HfSi in Pnma, antisite disorder, long-range order parameter 0.75, where 1 is ordered and 0 random; DFT-PBEsol (remark: the lattice partly rebuilt itself on relaxing; a cell changed shape, which a film might not allow); shortest Hf–Hf distance 2.55 angstrom; shortest Hf–Si distance 2.48 angstrom; shortest Si–Si distance 2.30 angstrom